Simulation summary

PET-OMat-S (machine-learned potential) gives Ni2SeTe2 (P-1) a shear modulus (Hill average) of 20.99 GPa, a Young's modulus (Hill average) of 55.72 GPa, a Poisson's ratio (Hill average) of 0.327, a longitudinal speed of sound in a polycrystal of 3.353 km/s, a transverse speed of sound in a polycrystal of 1.700 km/s and an elastic Debye temperature of 206.8 K.
MACE-MPA-0 (machine-learned potential) predicts that TiCrC (R3m) has a shear modulus (Hill average) of 54.54 GPa, a Young's modulus (Hill average) of 147.1 GPa, an elastic constant C11 of 310.4 GPa, an elastic constant C12 of 123.5 GPa, an elastic constant C13 of 128.5 GPa and an elastic constant C33 of 159.6 GPa.